Formula, Symmetry, System, Method, Formation energy [eV atom⁻¹]
NiMnTi2N4, No. 65, -, r2SCAN, -1.06
GdGaO2, No. 11, -, r2SCAN, -2.55
NbWO5, No. 15, -, r2SCAN+U, -2.53
BeBH4, C2/m, -, r2SCAN, -0.05
Nb4Mn2Ge, P6/mmm, -, r2SCAN, -0.22
Hf2Ga3, No. 43, -, r2SCAN, -0.56
AlSbSiO6, No. 149, -, r2SCAN+rVV10, -2.43
La2ZrO5, No. 62, -, r2SCAN, -3.74
Fe32AsS31, No. 99, -, r2SCAN, -0.53
BaCuO2, Cmcm, -, r2SCAN+U, -1.88
GaSi3, Cmce, -, r2SCAN, 0.03
NaTiVO5, No. 14, without spin polarization, r2SCAN, -2.81
Cu2ReCl6, No. 147, -, r2SCAN+rVV10, -0.79
K2Nb3SbO11, P1, -, r2SCAN, -2.54
Be4BO4N, No. 36, -, r2SCAN, -2.59
Ni2AlZr2N5, No. 12, -, r2SCAN, -1.02